First-principles data

amorphous In-Ga-Zn-O (In:Ga:Zn = 2:1:3), Zn atom (bonded to 4 O at 1.96 to 2.01 Å), pristine structure from quench run 1 by DFT (r2SCAN) (remark: such values missed their lab check; a learned potential made the glass) => electric quadrupole interaction constant C_Q(⁶⁷Zn) -10.5 MHz, asymmetry ηQ of the quadrupole coupling tensor 0.68
Σ65 (11 3 0)[001] symmetric tilt grain boundary in bcc Ta by DFT (r2SCAN) (remark: not checked against measurements) => work of separation per unit area 3.99 J/m2